Computed values

- tetragonal Ru2Cu3 [I4/mmm, #139]: PBEsol+SOC density of states within about 0.2 eV of the Fermi energy 1.078 states/eV per atom